Crystal & Space group & System & Theory & out-of-plane strain ε$_⊥$ for the (110) orientation [%] \\
\hline
ScCo$_4$Al$_8$ & No. 139 & under biaxial strain of -1.6% in the (110) plane & DFT-PBEsol & 0.954 \\
Ba2SnTiO6 & P4/mmm & -0.5% biaxial strain in the (110) plane & DFT-PBE & 0.291 \\
Hf$_{2}$SrBaO$_{6}$ & P4/mmm & (110) biaxial strain, ε = +1.6% & DFT-PBEsol & -1.063 \\
In$_3$GaSe$_4$ & No. 97 & under biaxial strain of -1.2% in the (110) plane & DFT-PBEsol & 0.847 \\
Ga$_{2}$Pd$_{2}$Sm & I4/mmm & under biaxial strain of -2% in the (110) plane & DFT (LDA) & 3.370 \\
Na$_2$BaNBr & No. 123 & under biaxial strain of +3% in the (110) plane & DFT-PBEsol & -1.159 \\
BaSrTi2O6 & P4/mmm & +3.6% biaxial strain in the (110) plane & DFT-PBEsol & -2.192 \\
SmSbTe & No. 129 & under biaxial strain of +1% in the (110) plane & DFT-PBE & -0.289 \\
FeCo6Pt & P4/mmm & -1.5% biaxial strain in the (110) plane & DFT-PBEsol & 1.142 \\
Li2La2Ti3O10 & I4/mmm & -0.75% biaxial strain in the (110) plane & DFT-PBEsol & 0.482 \\
Ba$_2$Pd$_4$PAs$_3$ & No. 99 & under biaxial strain of +1% in the (110) plane & DFT-PBE & -1.218 \\
HfZrN2 & P4/nmm & -3.6% biaxial strain in the (110) plane & DFT-PBEsol & 1.496 \\
chalcopyrite copper indium diselenide & No. 122 & under biaxial strain of +0.5% in the (110) plane & DFT-PBE & -0.415 \\
TaRu & No. 123 & under biaxial strain of +2% in the (110) plane & DFT-PBEsol & -2.412 \\
t-hafnium oxide & - & under biaxial strain of -1% in the (110) plane & DFT-PBE & 0.389 \\
Sr$_2$TiNbO$_6$ & No. 123 & under biaxial strain of +0.8% in the (110) plane & DFT-PBEsol & -0.410 \\
LaCo$_2$GeSi & No. 107 & under biaxial strain of -0.75% in the (110) plane & DFT-PBE & 0.556 \\
KLaSn2O6 & P4/mmm & +1.5% biaxial strain in the (110) plane & DFT (LDA) & -1.130 \\
KNaTa2O6 & P4/mmm & +2.4% biaxial strain in the (110) plane & DFT-PBE & -1.611 \\
Cs2SiCl2F4 & I4/mmm & -1% biaxial strain in the (110) plane & DFT-r2SCAN & 0.766 \\
BaSrZr2O6 & P4/mmm & -1.6% biaxial strain in the (110) plane & DFT-PBE & 1.113 \\
K$_2$HF & No. 123 & under biaxial strain of +3% in the (110) plane & DFT-PBEsol & -1.196 \\
CaLaSn$_6$ & No. 123 & under biaxial strain of -1% in the (110) plane & DFT-PBEsol & 0.662 \\
NaLaTa$_2$O$_6$ & No. 123 & under biaxial strain of -1% in the (110) plane & DFT-PBEsol & 1.002 \\
RbCuTiN$_2$ & No. 115 & under biaxial strain of +0.8% in the (110) plane & DFT-PBEsol & -0.222 \\
Al4PSbAs2 & I-4 & +0.8% biaxial strain in the (110) plane & DFT-r2SCAN & -0.458 \\